Task: estimate the r²SCAN-L result for Sr2Au4Al3Ge (P-4m2).
Answer: density of electronic states g(E) within roughly 0.4 eV on either side of the Fermi level 0.418 states/eV per atom

Task: estimate the r²SCAN+rVV10 result for the (101) facet of Co2Fe (I4/mcm, #140) (8.6 Å thick).
Answer: total magnetic moment per atom 2.19 Bohr magnetons per atom

Task: estimate the DFT (LDA) result for a neutral Mo vacancy (next to 5 S and 1 Te) in a sheet of Mo3S5Te (27-atom cell, from the pure elements) (remark: doubtful: it includes the strain energy of another functional's geometry).
Answer: ΔEf 6.51 eV

Task: estimate the DFT-PBEsol result for As substituting for Au in A15 Ta3Au (Pm-3n) (1 in 8).
Answer: ΔE_sub -0.65 eV